Simulation summary

Calculations on a free-standing (211) film of 5 cation layers cut from antipolar orthorhombic (Pbca) ZrO2 (indexed on a 10.1 × 5.3 × 5.1 Å cell, at +3% biaxial strain, bare) with r²SCAN+rVV10 (remark: not checked against measurements; the k-mesh can miss a band edge) yield a depth of the bulk conduction band minimum below the mean vacuum level of the two faces of 2.68 eV.

With one-shot HSE06 on r²SCAN+rVV10 orbitals and geometries, we obtain for a free-standing (011) slab of polar orthorhombic (Pca21) Hf₀.₅Zr₀.₅O₂ with 8 cation layers (polar c axis, layer-by-layer Hf/Zr ordering, 1 adsorbed H₂O per face per 37 Å² surface unit cell) (remark: not checked against measurements; it may have no barrier to the lower form; sensitive to the arrangement of H; only metastable; the k-mesh can miss a band edge) an electron affinity χ of the positively poled surface, referenced to the bulk conduction band minimum of 0.90 eV and a bulk-based EA of the negatively polarized surface of 2.91 eV.

Calculations on a free-standing (011) slab of polar orthorhombic (Pca21) HfO₂ with 8 cation layers (P ∥ c, 3 HF(ads) per face, 37 Å² cell) with r²SCAN+rVV10 (remark: not checked against measurements; sensitive to the arrangement of H; the k-mesh can miss a band edge) yield an electron affinity χ of the positively poled surface, referenced to the bulk conduction band minimum of 1.80 eV and a bulk-based EA of the negatively polarized surface of 3.56 eV.